Computed values

Crystal; Symmetry; Method; Result
Nd₃Au₃Sb₄; I4̄3d, No. 220; r²SCAN+rVV10; "mean Bader charge on neodymium atoms 1.65 e; mean Bader charge on gold atoms -1.07 e; mean Bader charge on antimony atoms -0.44 e"
Ni₃PtO₂(BO₃)₂; C2/m, No. 12; r²SCAN+U; "mean Bader charge on nickel atoms 1.38 e; mean Bader charge on platinum atoms 1.60 e; mean Bader charge on boron atoms 2.41 e; mean Bader charge on oxygen atoms -1.32 e"
CuSnAs₂; Pmn2₁, No. 31; r2SCAN; "mean Bader charge on copper atoms 0.22 e; mean Bader charge on tin atoms 0.74 e; mean Bader charge on arsenic atoms -0.48 e"
CaMn₄In₈; I4/mmm, No. 139; r2SCAN; "mean Bader charge on calcium atoms 1.36 e; mean Bader charge on manganese atoms 0.29 e; mean Bader charge on indium atoms -0.31 e"
C₁₂H₁₁ClN₂O; P2₁, No. 4; r²SCAN+rVV10; "mean Bader charge on carbon atoms 0.16 e; mean Bader charge on hydrogen atoms 0.11 e; mean Bader charge on oxygen atoms -1.26 e; mean Bader charge on nitrogen atoms -0.78 e; mean Bader charge on chlorine atoms -0.25 e"
C₉H₆INO; P2₁/c, No. 14; r²SCAN+rVV10; "mean Bader charge on carbon atoms 0.06 e; mean Bader charge on hydrogen atoms 0.08 e; mean Bader charge on oxygen atoms -0.62 e; mean Bader charge on nitrogen atoms -0.66 e; mean Bader charge on iodine atoms 0.24 e"
HfV₄In; F4̄3m, No. 216; r2SCAN; "mean Bader charge on hafnium atoms 1.08 e; mean Bader charge on vanadium atoms -0.13 e; mean Bader charge on indium atoms -0.57 e"
Sc₆ZnBi₂; P6̄2m, No. 189; r2SCAN; "mean Bader charge on scandium atoms 1.21 e; mean Bader charge on zinc atoms -2.88 e; mean Bader charge on bismuth atoms -2.18 e"
KCuP₂Se₅; P2₁/c, No. 14; r²SCAN+rVV10; "mean Bader charge on potassium atoms 0.83 e; mean Bader charge on copper atoms 0.43 e; mean Bader charge on phosphorus atoms 0.40 e; mean Bader charge on selenium atoms -0.41 e"
Rb₄AgAuSb₂; C2/m, No. 12; r²SCAN+rVV10; "mean Bader charge on rubidium atoms 0.73 e; mean Bader charge on silver atoms -0.30 e; mean Bader charge on gold atoms -0.73 e; mean Bader charge on antimony atoms -0.94 e"
AgPtSbO₆; P3̄1c, No. 163; r2SCAN; "mean Bader charge on silver atoms 1.20 e; mean Bader charge on platinum atoms 1.78 e; mean Bader charge on antimony atoms 2.99 e; mean Bader charge on oxygen atoms -1.00 e"
MgMnAs; P4/nmm; r2SCAN; "mean Bader charge on magnesium atoms 1.60 e; mean Bader charge on manganese atoms 0.29 e; mean Bader charge on arsenic atoms -1.88 e"
Sr2NiPt3Ge4; P-4m2; r2SCAN; "mean Bader charge on strontium atoms 1.42 e; mean Bader charge on nickel atoms -0.16 e; mean Bader charge on platinum atoms -1.16 e; mean Bader charge on germanium atoms 0.20 e"
Ta5Nb; Cmmm; r2SCAN; "mean Bader charge on tantalum atoms -0.03 e; mean Bader charge on niobium atoms 0.14 e"
Cu₂HfTe₂Se; C2/m, No. 12; r2SCAN; "mean Bader charge on copper atoms 0.16 e; mean Bader charge on hafnium atoms 1.86 e; mean Bader charge on tellurium atoms -0.63 e; mean Bader charge on selenium atoms -0.93 e"
VO2F; Pbcm; r²SCAN+rVV10; "mean Bader charge on vanadium atoms 2.33 e; mean Bader charge on oxygen atoms -0.87 e; mean Bader charge on fluorine atoms -0.60 e"
Y₂ScSi₂; Immm, No. 71; r2SCAN; "mean Bader charge on yttrium atoms 1.46 e; mean Bader charge on scandium atoms 1.04 e; mean Bader charge on silicon atoms -1.98 e"
Bi₅Ge₂O₁₂; C2/m, No. 12; r2SCAN; "mean Bader charge on bismuth atoms 2.02 e; mean Bader charge on germanium atoms 2.49 e; mean Bader charge on oxygen atoms -1.26 e"
CuNb₂O₆; C2, No. 5; r²SCAN+U; "mean Bader charge on copper atoms 1.31 e; mean Bader charge on niobium atoms 2.88 e; mean Bader charge on oxygen atoms -1.18 e"
Tl4PaU3S12; Im-3m; r²SCAN+rVV10; "mean Bader charge on thallium atoms 0.72 e; mean Bader charge on protactinium atoms 2.34 e; mean Bader charge on uranium atoms 2.17 e; mean Bader charge on sulfur atoms -0.98 e"
Sr₂Pd₄AgIn₃; P4̄m2, No. 115; r2SCAN; "mean Bader charge on strontium atoms 1.44 e; mean Bader charge on palladium atoms -0.84 e; mean Bader charge on silver atoms -0.25 e; mean Bader charge on indium atoms 0.24 e"
FrCeCdTe₃; Cmcm, No. 63; r²SCAN+rVV10; "mean Bader charge on francium atoms 0.79 e; mean Bader charge on cerium atoms 1.71 e; mean Bader charge on cadmium atoms 0.48 e; mean Bader charge on tellurium atoms -0.99 e"
TbRhSn; P6̄2m, No. 189; r2SCAN; "mean Bader charge on terbium atoms 1.54 e; mean Bader charge on rhodium atoms -1.34 e; mean Bader charge on tin atoms -0.20 e"
Dy(NO3)3; P21/c; r²SCAN+rVV10; "mean Bader charge on dysprosium atoms 2.30 e; mean Bader charge on nitrogen atoms 0.90 e; mean Bader charge on oxygen atoms -0.56 e"
La₂GdMg₃Ir₂Pd; Amm2, No. 38; r2SCAN; "mean Bader charge on lanthanum atoms 1.30 e; mean Bader charge on gadolinium atoms 1.43 e; mean Bader charge on magnesium atoms 1.37 e; mean Bader charge on iridium atoms -2.55 e; mean Bader charge on palladium atoms -3.05 e"
Y₂MgS₄; Pnma, No. 62; r2SCAN; "mean Bader charge on yttrium atoms 2.08 e; mean Bader charge on magnesium atoms 1.68 e; mean Bader charge on sulfur atoms -1.46 e"
HfNiAl3; Pnma; r2SCAN; "mean Bader charge on hafnium atoms 1.19 e; mean Bader charge on nickel atoms -4.03 e; mean Bader charge on aluminum atoms 0.95 e"
C₁₆H₂₀CuMo₆N₆O₂₂; P1̄, No. 2; r²SCAN+rVV10; "mean Bader charge on copper atoms 1.32 e; mean Bader charge on molybdenum atoms 2.78 e; mean Bader charge on carbon atoms 0.25 e; mean Bader charge on oxygen atoms -1.03 e; mean Bader charge on nitrogen atoms -0.97 e; mean Bader charge on hydrogen atoms 0.32 e"
Sr₂LaAu₃; Cmmm, No. 65; r2SCAN; "mean Bader charge on strontium atoms 1.35 e; mean Bader charge on lanthanum atoms 1.51 e; mean Bader charge on gold atoms -1.41 e"
EuCrTeO₆; P3̄1c, No. 163; r2SCAN; "mean Bader charge on europium atoms 2.14 e; mean Bader charge on chromium atoms 1.92 e; mean Bader charge on tellurium atoms 3.42 e; mean Bader charge on oxygen atoms -1.25 e"
Rb₄OF₂; Pbam, No. 55; r²SCAN+rVV10; "mean Bader charge on rubidium atoms 0.81 e; mean Bader charge on oxygen atoms -1.48 e; mean Bader charge on fluorine atoms -0.89 e"
LaMgMnSnO₆; Pc, No. 7; r²SCAN+U; "mean Bader charge on lanthanum atoms 2.14 e; mean Bader charge on magnesium atoms 1.77 e; mean Bader charge on manganese atoms 1.82 e; mean Bader charge on tin atoms 2.52 e; mean Bader charge on oxygen atoms -1.38 e"